Calculated properties

Within PBE, Hf2HF in P-4m2 (at 6 GPa) (remark: doubtful) is found to have a lattice parameter c of 5.260 Å.